HSE06 run on K2BeH4 (space group Pnma) finished: calculated band gap = 5.92 eV